Computed values

We ran SevenNet-l3i5 (machine-learned potential) on Pt8AgAu [P2/m] and found that its ΔHf is 0.00 eV per atom.
We ran LDA on GaAlY6CN [F-43m] and found that its ΔHf is -0.83 eV per atom.
We ran WC on RhIrNb2 [P4/mmm] and found that its ΔHf is -0.49 eV per atom.
When InAlSe3 [Cc] is calculated with r2SCAN, the ΔHf is -0.85 eV per atom.
When CaSiAs2 [I-42d] is calculated with PET-MAD-S 1.6+D3(BJ) (machine-learned potential), the ΔHf is -0.71 eV per atom.
We ran LDA on Co2W [Cmcm] (remark: doubtful: it includes the strain energy of another functional's geometry) and found that its ΔHf is -0.07 eV per atom.
We ran PET-MAD-S 1.6+D3(BJ) (machine-learned potential) on Ga2Mg2Se5 [P-3m1] and found that its ΔHf is -1.06 eV per atom.
When ordered NaCd0.5Zn1.5Al0.5Ga0.5S4 [P1] is calculated with TM (remark: doubtful: it includes the strain energy of another functional's geometry), the ΔHf is -0.91 eV per atom.
We ran PET-OMat-S (machine-learned potential) on RhRuMo3Nb3 [Pmm2] and found that its ΔHf is -0.11 eV per atom.
We ran HSE06 on La2Co8AlGa [Immm] and found that its ΔHf is -0.31 eV per atom.
We ran PBEsol on Zn2P [Fm-3m] and found that its ΔHf is 0.10 eV per atom.
When Nb2N [Pnnm] is calculated with OFR2 (remark: doubtful: it includes the strain energy of another functional's geometry), the ΔHf is -1.07 eV per atom. When Nb2N (phase not stated) is measured, the formation enthalpy is -61.1 kcal/mol (298 K).
We ran r2SCAN on ordered KInSi0.5Ge1.5O6 [P1] and found that its ΔHf is -2.09 eV per atom.
When ScYCSe [P63mc] is calculated with r2SCAN, the ΔHf is -1.41 eV per atom.
When Al4Cu4WCr3 [I4mm] is calculated with HSE06, the ΔHf is 0.10 eV per atom.
We ran r2SCAN+D3(BJ) on Y2Sc3In2N7 [R3m] and found that its ΔHf is -1.52 eV per atom.
When PdRuLa2 [Fm-3m] is calculated with r2SCAN, the ΔHf is -0.44 eV per atom.
We ran LDA on Sc3LaO6 [R-3] and found that its ΔHf is -3.71 eV per atom.
We ran HSE06 on CuAuK2S2 [C2/m] (remark: doubtful: it includes the strain energy of another functional's geometry) and found that its ΔHf is -0.83 eV per atom.
We ran PET-OMAD-S (machine-learned potential) on CuPd2Mg3 [P4/mmm] and found that its ΔHf is -0.48 eV per atom.
When Hf3Si5 [P-62m] is calculated with r2SCAN, the ΔHf is -0.44 eV per atom.
When TiNbCu2Si4 [P4mm] is calculated with WC, the ΔHf is -0.51 eV per atom.
When In2ZnSc [P4/mmm] is calculated with HSE06 (remark: doubtful: it includes the strain energy of another functional's geometry), the ΔHf is -0.38 eV per atom.
We ran LDA on ordered In0.5Ga0.5SbO4 [P-1] and found that its ΔHf is -1.66 eV per atom.